Calculated properties

r²SCAN+U+rVV10 run on potassium copper oxide (KCuO) (space group I4/mmm) finished: compression modulus = 38 GPa
hybrid DFT (HSE06) run on ZnHPO4·H2O (space group P-1) finished: theoretical E_gap = 6.3 eV
derived from displacements and Berry phases for the dielectric response (r²SCAN) run on CaLaCrTiO6 (space group Cm) finished: lowest IR-active phonon frequency = 84 cm-1
DFT (r2SCAN) run on europium ruthenium boride (EuRuB4) (space group Pbam), (120) facet finished: WF = 3.3 eV
DFT (r2SCAN) run on La-Rh-Cu compound La2Rh5Cu5 (space group Cmmm) finished: magnetization M = 0.0 μB per atom
Boltzmann equation in the hybrid HSE06 run on lithium tin telluride (LiSnTe2) (space group C2/c) finished: phonon ⟨Γ/ω⟩ at room temperature (HSE06, BTE) = 11.32 %
r²SCAN+rVV10 run on KScS2 (space group R-3m) finished: compression modulus = 56 GPa
DFT (r2SCAN) run on yttrium thorium nitride (Y4ThN4) (space group I4/m) finished: theoretical E_gap = 0.0 eV
r²SCAN+rVV10 run on (111)-oriented La4GeSbTe2 surface (space group P2/m) finished: WF = 3.2 eV
DFT (r2SCAN) run on titanium gallium germanide (Ti2GaGe3) (space group Amm2) finished: theoretical E_gap = 0.0 eV
DFT (r2SCAN) run on SrCaYBiO6 (space group P2_1) finished: mean atomic volume = 14 Å³/atom
r²SCAN0 run on GaSiO3 (space group I4_1/a) finished: magnetization M = 0.0 μB per atom
DFT (r2SCAN) run on W-Ru compound WRu3 (space group P6_3/mmc) finished: mean atomic volume = 14 Å³/atom
DFT (r2SCAN) run on calcium tin oxide (CaSn2O4) (space group Imma) finished: ρ = 5.27 g/cm^3, energy relative to competing phases = 119 meV/atom, cohesive energy E_c = 4.92 eV/atom
DFT (r2SCAN) run on copper aluminum germanide (Cu6AlGe) (space group Pmm2) finished: ρ = 8.18 g/cm^3, energy relative to competing phases = 16 meV/atom, cohesive energy E_c = 3.94 eV/atom, total DOS at the Fermi energy = 0.28 per eV per atom
DFT-PBEsol run on samarium cobalt boride (SmCo3B2) (space group P6/mmm) finished: compression modulus = 222 GPa
DFT (r2SCAN) run on Sr2La2MgTi3O12 (space group P1) finished: r2SCAN Boltzmann-transport lattice thermal conductivity κ_l along the best-conducting direction at room temperature = 2.64 W/m·K
r²SCAN+rVV10 run on calcium zinc sulfide (CaZnS2) (space group Pmn2_1) finished: theoretical E_gap = 2.2 eV
Kwant, on bands from HSE06 with spin-orbit coupling run on potassium magnesium sulfide (K2Mg3S4) (space group P2/c) (remark: or more, for an indirect gap, without phonons) finished: zero-bias tunneling resistance = 5 log₁₀ of Ω cm²
r²SCAN+rVV10 run on TlSeS (space group C2), (111) surface finished: γ_surf = 0.3 J m-2
DFT (r2SCAN) run on Ag2HgGeSeS3 (space group Pmn21), carriers: holes, per-atom: 0.1 finished: r2SCAN superconducting transition temperature at a doping of 0.1 holes per atom = 0.2 K, r2SCAN superconducting transition temperature from anisotropic theory with 0.1 holes per atom = 0.2 K, r2SCAN λ_ep at a hole doping of 0.1 h⁺/atom = 0.37, r2SCAN ω_ln for hole doping of 0.1 per atom = 7.8 meV
DFT (r2SCAN) run on scandium nickel carbide (Sc4Ni2C5) (space group Pmm2) finished: ρ = 4.57 g/cm^3, energy relative to competing phases = -8 meV/atom, cohesive energy E_c = 6.30 eV/atom, total DOS at the Fermi energy = 0.21 per eV per atom
phonons alone in r²SCAN, at 300 K run on BaY2Se3 (space group P-3m1) finished: electronic mean free path ℓ at room temperature from r²SCAN, with any spin–orbit coupling correction included = 5.8 nm, ρ_ph(300 K) from r2SCAN with any SOC correction = 37.12 uOhm cm
DFT (r2SCAN) run on strontium yttrium aluminum oxide (Sr6Y2Al4O15) (space group C2) finished: ρ = 4.50 g/cm^3, energy relative to competing phases = -9 meV/atom, cohesive energy E_c = 6.16 eV/atom
DFT (r2SCAN) run on YBiO3 (space group R3c), (01-12) surface finished: γ_surf = 0.8 J m-2
DFT (r2SCAN) run on calcium gallium oxide (Ca2Ga2O5) (space group Pbca) finished: elastic shear modulus = 51 GPa, elastic modulus = 127 GPa
DFT (r2SCAN) run on niobium vanadium oxide (NbVO5) (space group Cc) finished: ΔH_f = -2.7 eV/atom
DFT (r2SCAN) run on MgSi2 (space group P4332) finished: mean atomic volume = 19 Å³/atom
r²SCAN+U run on MgMn2(PO4)2 (space group P-1) finished: largest atomic magnetic moment = 4.21 μ_B, saturation magnetisation μ_0M_s = 0.00 T, energetic preference for ferromagnetism over the lowest-lying alternative ordering = -4 meV per magnetic atom
HSEsol, of the electrons alone, at long wavelengths run on ordered MgSiAs1.5P0.5 (space group C2) finished: Δn = 0.052, refractive index = 2.882
hybrid DFT (HSE06) run on strontium calcium oxide (SrCa2O3) (space group P-3m1) finished: κ_L along the highest-κ_L direction (BTE, HSE06, 300 K) = 9.14 W/m·K, HSE06 isotope effect P = κ_pure/κ_nat − 1 on the lattice thermal conductivity at room temperature = 0.83 %
r²SCAN+rVV10 run on InSiS3 (space group P-31m) finished: phononic thermal conductivity κ_ph parallel to the crystallographic a axis at room temperature from the BTE at the r2SCAN level = 6.88 W/m·K, κ_L along b at room temperature (r2SCAN, phonon BTE) = 6.88 W/m·K, c-axis phonon thermal conductivity κ_ph at room temperature (Boltzmann transport equation, r²SCAN meta-GGA) = 2.13 W/m·K, Λ at κ_cum/κ_L = 0.5 (r2SCAN phonon BTE, 300 K) = 93.2 nm, isotopically pure average lattice thermal conductivity at room temperature (r2SCAN, BTE) = 5.33 W/m·K, r2SCAN BTE 4ph share of heat-carrying phonon scattering at room temperature = 6.0 %